{"compound": "clean wurtzite ZnO(10-10)", "system": "ordered monolayer of the phosphonic acid C10H6F17O3P (R-PO(OH)2 → RPO3H* + H*, R = 1H,1H,2H,2H-perfluorodecyl, H* on a surface anion), 2.98 molecules per square nanometre, with 1 in the computational cell", "method": "r2SCAN+rVV10 on rev-vdW-DF2 geometries", "remark": "not checked against measurements", "grafting energy per molecule from the vapour onto the ungrafted surface (favourable when negative) [eV]": -4.37}
{"compound": "unmodified iridium (111)", "system": "ordered monolayer of the amine C8H19N (R-NH2 → RNH2*, R = octyl), 4.49 molecules per square nanometre, with 2 in the computational cell", "method": "r2SCAN+rVV10 on rev-vdW-DF2 geometries", "remark": "not checked against measurements; a thicker slab probably binds a little more strongly", "grafting energy per molecule from the vapour onto the ungrafted surface (favourable when negative) [eV]": -1.75}
{"compound": "unmodified ruthenium (0001)", "system": "ordered monolayer of the alkyne C12H5F17 (R-C≡CH → RCC* + ½ H2, R = 1H,1H,2H,2H-perfluorodecyl), 2.27 molecules per square nanometre, with 1 in the computational cell", "method": "BEEF-vdW on rev-vdW-DF2 geometries", "remark": "not checked against measurements", "grafting energy per molecule from the vapour onto the ungrafted surface (favourable when negative) [eV]": -2.71, "work function of the bare surface [eV]": 5.23}
{"compound": "unmodified aluminum (111)", "system": "ordered monolayer of the carboxylic acid C9H18O2 (R-COOH → RCOO* + ½ H2, R = octyl), 4.84 molecules per square nanometre, with 1 in the computational cell", "method": "optB88-vdW on rev-vdW-DF2 geometries", "remark": "not checked against measurements; a thicker slab binds a little more weakly", "grafting energy per molecule from the vapour onto the ungrafted surface (favourable when negative) [eV]": -2.74}
{"compound": "unmodified silver (111)", "system": "ordered monolayer of the sulfonic acid C18H38O3S (R-SO3H → RSO3* + ½ H2, R = octadecyl), 3.97 molecules per square nanometre, with 2 in the computational cell", "method": "rev-vdW-DF2", "remark": "not checked against measurements", "grafting energy per molecule from the vapour onto the ungrafted surface (favourable when negative) [eV]": -2.17, "reaction energy per unit area relative to the uncoated surface and gas-phase molecules (negative = favorable) [eV/nm²]": -8.6, "work function of the bare surface [eV]": 4.80}
{"compound": "unmodified platinum (111)", "system": "ordered monolayer of the carboxylic acid C13H26O2 (R-COOH → RCOO* + ½ H2, R = dodecyl), 3.75 molecules per square nanometre, with 1 in the computational cell", "method": "r2SCAN+rVV10 on rev-vdW-DF2 geometries", "remark": "not checked against measurements", "grafting energy per molecule from the vapour onto the ungrafted surface (favourable when negative) [eV]": -1.38, "work function of the bare surface [eV]": 5.84}
{"compound": "pristine (010) surface of β-Ga2O3", "system": "ordered monolayer of the phosphonic acid C4H11O3P (R-PO(OH)2 → RPO3H* + H*, R = butyl, H* on a surface anion), 4.37 molecules per square nanometre, with 3 in the computational cell", "method": "optB88-vdW on rev-vdW-DF2 geometries", "remark": "not checked against measurements; the uncoated surface has a lower, rebuilt form; protons moved, so the layer isn't quite the equation's product", "grafting energy per molecule from the vapour onto the ungrafted surface (favourable when negative) [eV]": -3.78}
{"compound": "bare RuAl(110)", "system": "ordered monolayer of the phosphonic acid C12H24F3O3P (R-PO(OH)2 → RPO3H* + ½ H2, R = 12,12,12-trifluorododecyl), 3.99 molecules per nm², 1 per cell", "method": "optB88-vdW on rev-vdW-DF2 geometries", "remark": "not checked against measurements; r2SCAN+rVV10's magnetism here may be an artefact", "grafting energy per molecule from the vapour onto the ungrafted surface (favourable when negative) [eV]": -3.37}
{"compound": "bare WC(0001), ending in W", "system": "ordered monolayer of the carboxylic acid C11H5F17O2 (R-COOH → RCOO* + ½ H2, R = 1H,1H,2H,2H-perfluorodecyl), 2.73 molecules per square nanometre, with 1 in the computational cell", "method": "r2SCAN+rVV10 on rev-vdW-DF2 geometries", "remark": "not checked against measurements; a carboxylate has bent over, and binds through its carbon too", "grafting energy per molecule from the vapour onto the ungrafted surface (favourable when negative) [eV]": -2.71}
{"compound": "clean (1-102) facet of α-phase Al2O3", "system": "ordered monolayer of the carboxylic acid C5H10O2 (R-COOH → RCOO* + H*, R = butyl, H* on a surface anion), 4.11 molecules per square nanometre, with 1 in the computational cell", "method": "r2SCAN+rVV10 on rev-vdW-DF2 geometries", "remark": "not checked against measurements", "grafting energy per molecule from the vapour onto the ungrafted surface (favourable when negative) [eV]": -3.48}
{"compound": "unmodified nickel (111)", "system": "ordered monolayer of the thiol C18H38S (R-SH → RS* + ½ H2, R = octadecyl), 4.81 molecules per square nanometre, with 1 in the computational cell", "method": "BEEF-vdW on rev-vdW-DF2 geometries", "remark": "not checked against measurements", "grafting energy per molecule from the vapour onto the ungrafted surface (favourable when negative) [eV]": -2.23, "work function of the bare surface [eV]": 5.28}
{"compound": "bare monoclinic WO3(001)", "system": "ordered monolayer of the phosphonic acid C6H2F5O3P (R-PO(OH)2 → RPO3H* + H*, R = pentafluorophenyl, H* on a surface anion), 3.69 molecules per nm², 2 per cell", "method": "BEEF-vdW on rev-vdW-DF2 geometries", "remark": "not checked against measurements; protons moved, so the layer isn't quite the equation's product", "grafting energy per molecule from the vapour onto the ungrafted surface (favourable when negative) [eV]": -1.54}
{"compound": "clean rutile TiO2(110)", "system": "ordered monolayer of the alcohol C8H18O (R-OH → RO* + H*, R = octyl, H* on a surface anion), 5.23 molecules per square nanometre, with 2 in the computational cell", "method": "rev-vdW-DF2", "remark": "not checked against measurements; sensitive to the slab's thickness; protons moved, so the layer isn't quite the equation's product", "grafting energy per molecule from the vapour onto the ungrafted surface (favourable when negative) [eV]": -1.46, "reaction energy per unit area relative to the uncoated surface and gas-phase molecules (negative = favorable) [eV/nm²]": -7.6}